We ran r²SCAN on W2Co2NiSi (tungsten cobalt nickel silicide) (Cmcm) and found that its net magnetic moment μ is 0.50 μB/atom. When CoHfBr5F (P21) is calculated with r2SCAN+U, the net magnetic moment μ is 0.00 μB/atom. When Zn(IO3)(OH) (Cc) is calculated with r2SCAN+D4, the net magnetic moment μ is 0.00 μB/atom. When TiAuB (titanium gold boride) (Cmcm) is calculated with r²SCAN, the net magnetic moment μ is 0.00 μB/atom.